GaP (gallium(III) phosphide), rhodium dopant on a gallium site (RhGa), net spin 3 μB at charge -1 and 2 μB at charge -2 by HISS (remark: such values missed their lab check) → emission width at 0 K (electron capture at charge -1) 0.15 eV, emission width at 0 K (hole capture at charge -2) 0.15 eV
h-boron nitride in No. 194, nitrogen on the boron site (NB), net spin 0 μB at charge +2 and 1 μB at charge +1 by HISS (remark: such values missed their lab check) → emission width at 0 K (electron capture at charge +2) 0.66 eV
beta-silicon nitride, hafnium-vacancy pair (HfSi–VN), on the N site with 3 Si neighbours at a mean 1.73 Å, net spin 0 μB at charge +1 and 1 μB at charge 0 by DD-r2SCAN (remark: such values missed their lab check) → emission width at 0 K (electron capture at charge +1) 0.54 eV, emission width at 0 K (hole capture at charge 0) 0.52 eV
HfZrO4 (HZO) in No. 7, fluorine dopant on an oxygen site (FO), on the O site with 1 Hf + 2 Zr neighbours at a mean 2.11 Å, net spin 1 μB at charge 0 and 0 μB at charge -1 by HSE06 hybrid DFT (remark: a lower electronic state was found; the host also self-traps holes; such values missed their lab check) → emission width at 0 K (hole capture at charge -1) 0.49 eV
diamond cubic Si in Fd-3m, N on Si's site next to Sn on Si's site, net spin 1 μB at charge 0 and 0 μB at charge -1 by HSE06 hybrid DFT (remark: such values missed their lab check) → emission width at 0 K (hole capture at charge -1) 0.19 eV
AlN (aluminum nitride), beryllium dopant on an aluminum site (BeAl), net spin 1 μB at charge 0 and 0 μB at charge -1 by HISS (remark: such values missed their lab check) → emission width at 0 K (electron capture at charge 0) 0.57 eV
bixbyite indium sesquioxide in No. 206, tin-vacancy pair (SnIn–VO), on the In site with 6 O neighbours at a mean 2.19 Å, net spin 1 μB at charge +2 and 0 μB at charge +1 by HISS (remark: one charge is never the lowest (negative U); the pair isn't bound at some charges; the host also self-traps holes; such values missed their lab check) → emission width at 0 K (hole capture at charge +1) 0.46 eV
zinc-blende AlAs in F-43m, Al on As's site, net spin 1 μB at charge -1 and 0 μB at charge -2 by DD-r2SCAN (remark: such values missed their lab check) → emission width at 0 K (electron capture at charge -1) 0.18 eV
3C-silicon carbide, native carbon interstitial (C_i), net spin 1 μB at charge +1 and 2 μB at charge 0 by HISS (remark: a lower electronic state was found; the spin is unsure; such values missed their lab check) → emission width at 0 K (hole capture at charge 0) 0.49 eV
ZnTe (zinc telluride), interstitial hydrogen atom (H_i), net spin 0 μB at charge +1 and 1 μB at charge 0 by HSE06 hybrid DFT (remark: one charge is never the lowest (negative U); such values missed their lab check) → emission width at 0 K (hole capture at charge 0) 0.23 eV
C in Fd-3m, N on C's site, net spin 1 μB at charge 0 and 0 μB at charge -1 by r2SCAN meta-GGA (remark: such values missed their lab check) → emission width at 0 K (hole capture at charge -1) 0.35 eV
α-aluminium oxide, carbon dopant on an oxygen site (CO), net spin 1 μB at charge -1 and 0 μB at charge -2, in a metastable form at charge -1 by DD-r2SCAN (remark: such values missed their lab check) → emission width at 0 K (electron capture at charge -1) 0.77 eV, emission width at 0 K (hole capture at charge -2) 0.76 eV
wurtzite GaN in P63mc, P on N's site next to interstitial Ga, net spin 0 μB at charge +3 and 1 μB at charge +2, in a metastable form at charge +3 by HSE06 hybrid DFT (remark: one charge is never the lowest (negative U); such values missed their lab check) → emission width at 0 K (electron capture at charge +3) 0.32 eV, emission width at 0 K (hole capture at charge +2) 0.36 eV
zinc-blende SiGe, vacancy-oxygen pair (V_Ge–O_i), an ordered alloy, net spin 0 μB at charge 0 and 1 μB at charge -1, in a metastable form at charge -1 by r2SCAN meta-GGA (remark: such values missed their lab check) → emission width at 0 K (electron capture at charge 0) 0.09 eV, emission width at 0 K (hole capture at charge -1) 0.08 eV
ZnO (zinc(II) oxide), ruthenium dopant on a zinc site (RuZn), net spin 0 μB at charge +2 and 1 μB at charge +1, in a metastable form at charge +1 by DD-r2SCAN (remark: a lower electronic state was found; such values missed their lab check) → emission width at 0 K (hole capture at charge +1) 0.52 eV
tetragonal strontium titanium oxide in No. 140, chromium dopant on a titanium site (CrTi), net spin 1 μB at charge +1 and 2 μB at charge 0 by HISS (remark: depends on the cell's size; may include a distortion of the host itself; such values missed their lab check) → emission width at 0 K (electron capture at charge +1) 0.58 eV
Ge (germanium), silicon–vacancy pair (SiGe–VGe), net spin 1 μB at charge -1 and 2 μB at charge -2 by HSE06 hybrid DFT (remark: the spin is unsure; the pair isn't bound at some charges; such values missed their lab check) → emission width at 0 K (electron capture at charge -1) 0.08 eV
monoclinic zirconium oxide, interstitial nitrogen atom (N_i), net spin 0 μB at charge -1 and 1 μB at charge -2 by r2SCAN meta-GGA (remark: a lower electronic state was found; one charge is never the lowest (negative U); one vibration describes it poorly; the host also self-traps holes; such values missed their lab check) → emission width at 0 K (hole capture at charge -2) 0.45 eV
MgO (magnesia), vanadium dopant on a magnesium site, net spin 1 μB at charge +2 and 2 μB at charge +1 by HISS (remark: such values missed their lab check) → emission width at 0 K (electron capture at charge +2) 0.79 eV
zinc-blende GaSb in F-43m, Ti on Ga's site, net spin 1 μB at charge 0 and 2 μB at charge -1 by HISS (remark: such values missed their lab check) → emission width at 0 K (electron capture at charge 0) 0.08 eV, emission width at 0 K (hole capture at charge -1) 0.08 eV
hafnon (hafnium orthosilicate), titanium dopant on a hafnium site (TiHf), net spin 1 μB at charge -1 and 2 μB at charge -2 by HSE06 hybrid DFT (remark: such values missed their lab check) → emission width at 0 K (hole capture at charge -2) 0.56 eV
β-gallia in No. 12, fluorine-vacancy pair (FO–VGa), on the Ga site with 4 O neighbours at a mean 1.84 Å and the O site with 3 Ga neighbours at a mean 1.91 Å, net spin 1 μB at charge -1 and 0 μB at charge -2, in a metastable form at charge -2 by HISS (remark: such values missed their lab check) → emission width at 0 K (electron capture at charge -1) 0.60 eV
monoclinic hafnium dioxide, sulfur-hydrogen pair (S_O–H_i), on the O site with 3 Hf neighbours at a mean 2.08 Å, net spin 1 μB at charge +2 and 0 μB at charge +1 by HSE06 hybrid DFT (remark: it has rearranged away from the named sites; one charge is never the lowest (negative U); such values missed their lab check) → emission width at 0 K (electron capture at charge +2) 0.61 eV
hexagonal lanthanum(III) oxide in No. 164, iron dopant on a lanthanum site (FeLa), net spin 4 μB at charge -1 and 3 μB at charge -2 by HISS (remark: it has rearranged away from the named sites; a lower electronic state was found; one vibration describes it poorly; the host also self-traps holes; such values missed their lab check) → emission width at 0 K (hole capture at charge -2) 0.38 eV
InGaZnO4 (IGZO) in No. 10, tin-vacancy pair (SnGa–VGa), with its cations ordered, net spin 2 μB at charge 0 and 1 μB at charge -1 by r2SCAN meta-GGA (remark: one charge is never the lowest (negative U); the spin is unsure; such values missed their lab check) → emission width at 0 K (electron capture at charge 0) 0.36 eV
Si2N2O (disilicon dinitride oxide) in No. 36, nickel dopant on a silicon site (NiSi), net spin 3 μB at charge -1 and 2 μB at charge -2 by DD-r2SCAN (remark: such values missed their lab check) → emission width at 0 K (electron capture at charge -1) 0.59 eV, emission width at 0 K (hole capture at charge -2) 0.59 eV
anatase titania in No. 141, cobalt dopant on a titanium site (CoTi), net spin 3 μB at charge 0 and 4 μB at charge -1, in a metastable form at charge 0 by HSE06 hybrid DFT (remark: the same atoms are lower as another defect; a lower electronic state was found; such values missed their lab check) → emission width at 0 K (electron capture at charge 0) 0.57 eV
rutile stannic oxide, zinc dopant on a tin site (ZnSn), net spin 3 μB at charge +1 and 2 μB at charge 0 by r2SCAN meta-GGA (remark: the same atoms are lower as another defect; one charge would lose its carrier to a band; such values missed their lab check) → emission width at 0 K (electron capture at charge +1) 0.36 eV
rutile GeO2 in P42/mnm, Ru on Ge's site, net spin 3 μB at charge +1 and 2 μB at charge 0 by HSE06 hybrid DFT (remark: such values missed their lab check) → emission width at 0 K (electron capture at charge +1) 0.54 eV
rhombohedral perovskite lanthanum aluminum oxide, vanadium dopant on an aluminum site, net spin 0 μB at charge +2 and 1 μB at charge +1 by r2SCAN meta-GGA (remark: such values missed their lab check) → emission width at 0 K (electron capture at charge +2) 0.49 eV